Calculated properties

formula & system & theory & remark & result \\
\hline
H$_{3}$PO$_{4}$-induced splitting of Ti(OH)$_{3}$-OTi(OH)$_{3}$ (TiO$_{2}$ model cluster) at its Ti–O bond under aqueous conditions & no added explicit waters, c(etchant) = 1 mol dm⁻³, path starting with coordination of the new group to the metal & PBE0-D3(BJ)/SMD//B3LYP-D4 & this method missed its lab check; the change with temperature is unreliable; the metal has fewer neighbors than in many solids, so may react far more easily than its film; the metal may hold too few waters; ωB97M-V's barriers on metals are below measured ones; forms with a further bridge, which can be much lower, were left out & lg(k/s⁻¹) per bond from Eyring theory at 80 °C and c(etchant) = 1 mol/L 3.6; lg(k/s⁻¹) per bond from Eyring theory at 160 °C and c(etchant) = 1 mol/L 5.1 \\
W–N hydrolysis step in wet etching of surface-oxidized tungsten nitride by pure water (WO$_{2}$(OH)-NHWO$_{2}$OH cluster) & hydrolysis pathway, in pure water, 3 extra water molecules treated explicitly & r²SCAN-D4/SMD//B3LYP-D4 & this method missed its lab check; the change with temperature is unreliable; the metal has fewer neighbors than in many solids, so may react far more easily than its film; the metal may hold too few waters; ωB97M-V's barriers on metals are below measured ones; forms with a further bridge, which can be much lower, were left out & per-bond log10 TST rate (rate in s⁻¹) in water alone at T = 80 °C 9.4; per-bond log10 TST rate (rate in s⁻¹) in water alone at T = 160 °C 10.1 \\
Si–Si bond oxidation by H$_{2}$O$_{2}$ in the presence of NH$_{3}$ in water (SiF$_{3}$-SiH$_{3}$ cluster model of Si) & microsolvated by 3 additional waters, 1 M etchant with its components preassociated, oxidation via a stepwise route & PBE0-D3(BJ)/SMD//B3LYP-D4 & this method missed its lab check; the change with temperature is unreliable; a deeper minimum may come first, from which it would be higher & base-10 logarithm of the per-bond Eyring rate in s⁻¹ at 80 °C and a pre-associated etchant concentration of 1 mol L⁻¹ 6.0 \\
HF$_{2}$⁻ attack on an In(NH$_{2}$)$_{2}$(NH$_{3}$)-NHIn(NH$_{2}$)$_{2}$(NH$_{3}$) cluster representing InN with In–N bond rupture in aqueous medium & 3 additional explicit water molecules, 1 M etchant, pathway in which the metal first binds the incoming group & LC-ωPBE-D3(BJ)/SMD//B3LYP-D4 & this method missed its lab check; the change with temperature is unreliable; the metal has fewer neighbors than in many solids, so may react far more easily than its film; the metal may hold too few waters; ωB97M-V's barriers on metals are below measured ones; forms with a further bridge, which can be much lower, were left out & lg(k/s⁻¹) per bond from Eyring theory at 80 °C and c(etchant) = 1 mol/L 5.0 \\
Si-Si bond oxidation of Si(OH)$_{3}$-Si(SiH$_{3}$)$_{2}$GeH$_{3}$ (SiGe cluster model) by HO$_{2}$⁻ in aqueous solution & with 3 extra water molecules treated explicitly, 1 mol L⁻¹ etchant, oxidation via a multistep mechanism & r²SCAN-D4/SMD//B3LYP-D4 & this method missed its lab check; the change with temperature is unreliable & lg(k/s⁻¹) per bond from Eyring theory at 80 °C and c(etchant) = 1 mol/L 6.5 \\
aqueous cleavage of the Si-As bond of SiH2(OH)-AsH2 (a cluster model of arsenic-doped silicon) by OH⁻ with N(CH3)4⁺ & associative mechanism, 3 additional explicit waters, preformed etchant complex at 1 mol/L & LC-ωPBE-D3(BJ)/SMD//B3LYP-D4 & this method missed its lab check; the change with temperature is unreliable & base-10 logarithm of the per-bond Eyring rate in s⁻¹ at 80 °C and a pre-associated etchant concentration of 1 mol L⁻¹ 3.6 \\
the aqueous oxidation of the Si-H bond of SiH3-H by H2O2 with F⁻ & 3 further explicit waters, etchant at 1 mol/L, its parts already together, multistep oxidation & LC-ωPBE-D3(BJ)/SMD//B3LYP-D4 & this method missed its lab check; the change with temperature is unreliable & base-10 logarithm of the per-bond Eyring rate in s⁻¹ at 80 °C and a pre-associated etchant concentration of 1 mol L⁻¹ -9.1 \\
the aqueous cleavage of the Si-Si bond of SiH3-SiH3 (a cluster model of silicon) by HF & 2 further explicit waters, etchant at 1 mol/L, associative path & PBE0-D3(BJ)/SMD//B3LYP-D4 & this method missed its lab check; the change with temperature is unreliable & lg(k/s⁻¹) per bond from Eyring theory at 80 °C and c(etchant) = 1 mol/L -5.2 \\
aqueous oxidation of the Ge-Ge bond of GeH-Ge at a corner of a ten-atom cage cut from germanium and capped with H, as on a (111) face (a cluster model of germanium) by HO2⁻ & with 3 extra water molecules treated explicitly, 1 mol L⁻¹ etchant, oxidation via a multistep mechanism & r²SCAN-D4/SMD//B3LYP-D4 & this method missed its lab check; the change with temperature is unreliable; ωB97M-V's barriers for Ge and SiGe are far above those from measured etch rates & lg(k/s⁻¹) per bond from Eyring theory at 80 °C and c(etchant) = 1 mol/L -1.3 \\
aqueous cleavage of the Sn-O bond of Sn(OH)3-OSn(OH)2CH3 (a cluster model of a tin-oxo resist) by H2O2 (keeping its O-O bond) & 3 additional explicit water molecules, 1 M etchant, pathway in which the metal first binds the incoming group & LC-ωPBE-D3(BJ)/SMD//B3LYP-D4 & this method missed its lab check; the metal has fewer neighbors than in many solids, so may react far more easily than its film; the metal may hold too few waters; ωB97M-V's barriers on metals are below measured ones; forms with a further bridge, which can be much lower, were left out & lg(k/s⁻¹) per bond from Eyring theory at 25 °C and c(etchant) = 1 mol/L 4.5 \\
the aqueous cleavage of the Si-N bond of Si(OH)3-NH2 (a cluster model of silicon nitride) by HF2⁻ & 6 further explicit waters, etchant at 1 mol/L, associative path & ωB97M-V/C-PCM//B3LYP-D4 & this method missed its lab check; the change with temperature is unreliable; ωB97M-V's Si-N barriers are far below those from measured etch rates & lg(k/s⁻¹) per bond from Eyring theory at 80 °C and c(etchant) = 1 mol/L 7.1 \\
the aqueous cleavage of the Ta-O bond of TaO(OH)2-OTaO(OH)2 (a cluster model of Ta2O5) by HF2⁻ & 3 further explicit waters, etchant at 1 mol/L, a path on which the metal first binds the new group & ωB97M-V/C-PCM//B3LYP-D4 & this method missed its lab check; the change with temperature is unreliable; the metal has fewer neighbors than in many solids, so may react far more easily than its film; the metal may hold too few waters; ωB97M-V's barriers on metals are below measured ones; forms with a further bridge, which can be much lower, were left out & lg(k/s⁻¹) per bond from Eyring theory at 80 °C and c(etchant) = 1 mol/L 0.6 \\
HF/H$_{3}$PO$_{4}$-induced Si–O scission in Si(OSiH$_{3}$)$_{2}$(OH)-OH (a cluster mimicking SiO$_{2}$) in aqueous medium & associative mechanism, 3 additional explicit waters, preformed etchant complex at 1 mol/L & PBE0-D3(BJ)/SMD//B3LYP-D4 & this method missed its lab check; the change with temperature is unreliable & base-10 logarithm of the per-bond Eyring rate in s⁻¹ at 80 °C and a pre-associated etchant concentration of 1 mol L⁻¹ 2.1; base-10 logarithm of the per-bond Eyring rate in s⁻¹ at 160 °C and a pre-associated etchant concentration of 1 mol L⁻¹ 1.9 \\
the aqueous cleavage of the Si-O bond of Si(OH)3-OH by H3PO4 & 4 further explicit waters, etchant at 1 mol/L, associative path & LC-ωPBE-D3(BJ)/SMD//B3LYP-D4 & this method missed its lab check; the change with temperature is unreliable & lg(k/s⁻¹) per bond from Eyring theory at 80 °C and c(etchant) = 1 mol/L 1.3; lg(k/s⁻¹) per bond from Eyring theory at 160 °C and c(etchant) = 1 mol/L 1.5 \\
HCl-induced splitting of Sc(OH)$_{2}$(H$_{2}$O)-OSc(OH)$_{2}$(H$_{2}$O) (Sc$_{2}$O$_{3}$ model cluster) at its Sc–O bond under aqueous conditions & 1 M pre-complexed etchant, +3 explicit H2O, new metal-ligand bond forms first & PBE0-D3(BJ)/SMD//B3LYP-D4 & this method missed its lab check; the change with temperature is unreliable; the metal has fewer neighbors than in many solids, so may react far more easily than its film; the metal may hold too few waters; ωB97M-V's barriers on metals are below measured ones; forms with a further bridge, which can be much lower, were left out & base-10 logarithm of the per-bond Eyring rate in s⁻¹ at 80 °C and a pre-associated etchant concentration of 1 mol L⁻¹ 7.0 \\
aqueous cleavage of the Si-Si bond of SiF3-SiH2CH3 (a cluster model of carbon-doped silicon) by water & associative pathway in pure water, 3 extra explicit H2O & LC-ωPBE-D3(BJ)/SMD//B3LYP-D4 & this method missed its lab check; the change with temperature is unreliable; a lower path may exist & per-bond log10 TST rate (rate in s⁻¹) in water alone at T = 80 °C -8.1; per-bond log10 TST rate (rate in s⁻¹) in water alone at T = 160 °C -5.8 \\